DFT results

gaseous HfCl4(OH2)⁻ (doublet, anion of: aquatetrachlorohafnium) was studied in ωB97X-D3(BJ), where its shortest Hf-Cl distance (center to ligand) equals 2.408 Å, its longest Hf-Cl distance (center to ligand) equals 2.498 Å, its Hf-O distance equals 2.429 Å, its smallest Cl-Hf-Cl angle equals 93 degrees, its largest Cl-Hf-Cl angle equals 153 degrees and its smallest Cl-Hf-O angle equals 73 degrees.
Within PBE0-D3(BJ), gaseous HfCl4(NH2Me) is found to have a shortest Hf-Cl distance (centre to ligand) of 2.336 Å, a longest Hf-Cl distance (centre to ligand) of 2.346 Å, a Hf-N distance (centre to ligand) of 2.390 Å, an intrinsic atomic orbital charge on the central Hf of 1.23 e and a Bader charge on the central Hf of 2.48 e.
Within ωB97X-D3(BJ), gaseous HfCl2(NEt2)⁺ (singlet, rearranged, cation of: dichloro(diethylamido)hafnium) is found to have a shortest Hf-Cl distance of 2.302 Å and a Hf-N distance of 1.935 Å.
gaseous HfCl4(AsH3) (name: (arsine)tetrachlorohafnium) was studied in ωB97X-D3(BJ), where its shortest Hf-Cl distance (center to ligand) equals 2.335 Å, its longest Hf-Cl distance (center to ligand) equals 2.347 Å, its Hf-As distance equals 2.869 Å, its smallest As-Hf-Cl angle equals 80 degrees, its largest As-Hf-Cl angle equals 180 degrees and its smallest Cl-Hf-Cl angle equals 100 degrees.
Within ωB97X-D3(BJ), gaseous HfCl4(OMe2) (name: tetrachloro(dimethyl ether)hafnium) is found to have a shortest Hf-Cl distance (center to ligand) of 2.334 Å, a longest Hf-Cl distance (center to ligand) of 2.361 Å, a Hf-O distance of 2.343 Å, a smallest Cl-Hf-Cl angle of 96 degrees, a largest Cl-Hf-Cl angle of 120 degrees and a smallest Cl-Hf-O angle of 80 degrees.